Calculated properties

PBEsol run on S₂Ta, freestanding sheet finished: lattice constant a = 3.329 Å, mean distance to the nearest neighbour = 2.461 Å, height between the outermost atoms = 3.073 Å
PET-OMAD-S (machine-learned potential) run on Cd₂CuO₃ (Immm), +0.5% biaxial strain in the (100) plane finished: volume = 12.0 Å³/atom